Calculated properties

GAM gives a neutral Te-on-Zn antisite defect (site 2 of 3) in Cd4Zn3S5Te2 (R3m) (42-atom cell, from the pure elements) (remark: doubtful: it includes the strain energy of another functional's geometry) an E_f of 2.92 eV.